Computed values

With PET-MAD-S 1.6 (machine-learned potential), we obtain for LiScTaCoCu₂Al₃ in Pm (+0.8% (001) biaxial strain) a strain energy of 0.954 meV atom⁻¹ and an average in-plane stress (tensile positive) of 1.255 GPa.

With r²SCAN, we obtain for Al₄V₃C₆ in R3̄m a ΔHf of -0.3 eV atom⁻¹.